Q: What does r2SCAN+rVV10 give for tetragonal Ba4ZrAs4 (P42/nmc)?
A: The effective mass of electrons is 0.76 m_e.